{"compound": "AuGaS2", "space_group": "No. 9", "system": "at T = 600 K", "method": "r2SCAN meta-GGA", "frequency below which phonons contribute 50% of κ_L in 100 nm grains [cm⁻¹]": 33, "frequency below which phonons contribute 90% of κ_L in 100 nm grains [cm⁻¹]": 119}